Simulation summary

1. perovskite cell of 8 SrTiO<sub>3</sub> units with 4 of its strontium atoms replaced by calcium, one quasi-random cell, (001) film at +2% biaxial strain, space group Pm: LDA (remark: not checked against measurements; for one orientation of the dopants) mean in-plane stress σ<sub>∥</sub> (tension positive) 4.2 GPa
2. perovskite cell of 8 SrTiO<sub>3</sub> units with 4 of its strontium atoms replaced by calcium, one quasi-random cell, (001) film clamped to the lattice of SrRuO3, space group Pm: LDA (remark: not checked against measurements; for one orientation of the dopants) mean in-plane stress σ<sub>∥</sub> (tension positive) 2.2 GPa, imposed biaxial strain (positive values are tensile) 1.09 %